Calculated properties

Within DFT (r2SCAN), amorphous Si70Sr30 oxynitride with 67% N (remark: a learned potential made the glass) is found to have a static dielectric constant of 10.7.
a-(TiO2)0.89(ZrO2)0.11 was studied in r2SCAN with HSE06's shift (remark: a learned potential made the glass), where its calculated optical band gap (Tauc) equals 4.08 eV and its refractive index at a wavelength of 633 nm equals 2.396.
Within r2SCAN with HSE06's shift, a-Si0.6Al0.21Zr0.1B0.09O1.439N0.274 (remark: a learned potential made the glass) is found to have a calculated optical band gap (Tauc) of 4.94 eV and a refractive index at a wavelength of 633 nm of 1.659.
Within r2SCAN with HSE06's shift, a-Si0.88Al0.12O1.031N0.606 (remark: a learned potential made the glass) is found to have a calculated optical band gap (Tauc) of 5.05 eV and a refractive index at a wavelength of 633 nm of 1.717.
a-(ZnO)0.571(In2O3)0.161(SnO2)0.186(Ga2O3)0.081 was studied in r2SCAN with HSE06's shift (remark: a learned potential made the glass), where its refractive index at a wavelength of 633 nm equals 2.080.
Within r2SCAN+rVV10, a-(SiO2)0.448(CaO)0.402(B2O3)0.149 (remark: a learned potential made the glass) is found to have a mean nearest-neighbour bond distance of 1.948 Å and an energy of formation of -3.03 eV per atom.
amorphous As37Ge13Sb8Te42 was studied in DFT (r2SCAN) (remark: a learned potential made the glass), where its static dielectric constant equals 27.0.
a-(Ta2O5)0.609(Sc2O3)0.13(ZrO2)0.261 was studied in DFT (r2SCAN) (remark: a learned potential made the glass), where its static dielectric constant equals 20.4.
Within r2SCAN+rVV10, a-(SiO2)0.671(Al2O3)0.092(TiO2)0.173(B2O3)0.064 (remark: a learned potential made the glass) is found to have a material density of 2.414 g/cc, a modulus of elasticity of 63.1 GPa, an average coordination number of the cations of 4.02, a mean nearest-neighbour bond distance of 1.661 Å and an energy of formation of -2.98 eV per atom.
a-Si0.56Y0.44O1.599N0.12 was studied in hybrid DFT (HSE06) (remark: a learned potential made the glass), where its calculated bandgap energy with band tails included equals 5.25 eV.
Within a learned potential, amorphous Si85La15 oxide is found to have a mass density ρ_m of 2.801 g/cc, a total atomic number density of 65.38 atoms/nm³ and an average coordination number of the cations of 4.356.
Within r2SCAN with HSE06's shift, amorphous Ge33As28Se23S16 (remark: a learned potential made the glass; this method failed a lab check: Tauc gap, between like materials) is found to have a calculated optical band gap (Tauc) of 1.19 eV.
a-(Nb2O5)0.363(GeO2)0.341(La2O3)0.119(TiO2)0.178 was studied in r2SCAN with HSE06's shift (remark: a learned potential made the glass), where its calculated optical band gap (Tauc) equals 4.41 eV and its refractive index at a wavelength of 633 nm equals 2.076.
a-In2O3–ZnO–Ga2O3 (73.2 mol% In2O3, 21.4 mol% ZnO, 5.4 mol% Ga2O3) was studied in r2SCAN with HSE06's shift (remark: a learned potential made the glass), where its refractive index at a wavelength of 633 nm equals 2.153.
amorphous Zr93Al7 oxide was studied in r2SCAN+rVV10 (remark: a learned potential made the glass), where its material density equals 5.416 g/cc, its modulus of elasticity equals 144 GPa, its average coordination number of the cations equals 6.48, its mean nearest-neighbour bond distance equals 2.117 Å and its energy of formation equals -3.64 eV per atom.
a-Ge30Si16Se27S27 (at.%) was studied in r2SCAN with HSE06's shift (remark: a learned potential made the glass; this method failed a lab check: Tauc gap, between like materials), where its calculated optical band gap (Tauc) equals 1.32 eV.